formula  symmetry  case  theory  remark  result
SnPt<sub>2</sub>SSe<sub>5</sub>  No. 156  tellurium incorporated on the sulfur sublattice (Te<sub>S</sub>), 1/4 substitution  rVV10  -  density of states within about 0.4 eV of the Fermi level 0.222 states/eV per atom
Sr<sub>3</sub>Ti<sub>2</sub>RuO<sub>9</sub>  No. 164  rubidium incorporated on the strontium sublattice (Rb<sub>Sr</sub>) (site 2 of 2), 1/6 substitution  SCAN+rVV10  -  density of states within about 0.4 eV of the Fermi level 0.124 states/eV per atom; spin polarisation near the Fermi level -98.72 %; net spin moment of the cell 5 μB; largest spin moment on one atom 1.795 μB
La3P2S  P-3m1  -  rMS-RPBEl  doubtful  density of states within about 0.4 eV of the Fermi level 0.328 states/eV per atom
ordered W<sub>0.5</sub>Mo<sub>0.5</sub>Al  No. 99  -  MS0  -  density of states within about 0.4 eV of the Fermi level 0.496 states/eV per atom
TiW<sub>6</sub>  No. 166  tantalum incorporated on the titanium sublattice (Ta<sub>Ti</sub>), 1/4 substitution  r2SCAN meta-GGA  -  density of states within about 0.4 eV of the Fermi level 0.407 states/eV per atom
MgGa<sub>5</sub>  No. 155  -  DFT (PBEsol)  doubtful  density of states within about 0.4 eV of the Fermi level 0.350 states/eV per atom
TaSi<sub>2</sub>C<sub>3</sub>  No. 119  -  MS-PBEl  -  density of states within about 0.4 eV of the Fermi level 0.366 states/eV per atom
MnPt<sub>8</sub>  No. 139  -  DFT (PBEsol)  -  density of states within about 0.4 eV of the Fermi level 1.157 states/eV per atom; spin polarisation near the Fermi level 23.65 %; largest spin moment on one atom 3.617 μB
ZrZnGa<sub>2</sub>  No. 123  neutral zinc vacancy (V<sub>Zn</sub>), supercell of 32 atoms  HSE06 hybrid DFT  -  density of states within about 0.4 eV of the Fermi level 0.216 states/eV per atom
MnAl (manganese aluminum)  No. 221  lithium incorporated on the manganese sublattice (Li<sub>Mn</sub>), 1/16 substitution  BEEF-vdW  -  density of states within about 0.4 eV of the Fermi level 0.910 states/eV per atom; spin polarisation near the Fermi level -68.53 %; net spin moment of the cell 28.56 μB; largest spin moment on one atom 2.383 μB
Cs<sub>4</sub>CaF<sub>5</sub>  No. 87  neutral cesium vacancy (V<sub>Cs</sub>), supercell of 30 atoms  r²SCAN+SOC  -  density of states within about 0.4 eV of the Fermi level 0.153 states/eV per atom
Mo<sub>2</sub>Ru<sub>3</sub>Si<sub>3</sub>Ge<sub>2</sub>  No. 10  -  HSE06 hybrid DFT  -  density of states within about 0.4 eV of the Fermi level 0.491 states/eV per atom
YAg5Al7  C2  neutral Ag vacancy (next to 4 Ag and 6 Al), 26-atom cell  r²SCAN+rVV10+SOC  -  density of states within about 0.4 eV of the Fermi level 0.256 states/eV per atom
PtPdS<sub>4</sub>  No. 12  -  rVV10  -  density of states within about 0.4 eV of the Fermi level 0.258 states/eV per atom; shear modulus (Hill average) 33.85 GPa; Young's modulus (Hill average) 84.05 GPa; Poisson's ratio (Hill average) 0.241
La<sub>2</sub>CuZnSi<sub>2</sub>  No. 187  -  DFT (PBEsol)  -  density of states within about 0.4 eV of the Fermi level 0.684 states/eV per atom
LaPtAs  P63/mmc  neutral Pt vacancy, 24-atom cell  OFR2  -  density of states within about 0.4 eV of the Fermi level 0.357 states/eV per atom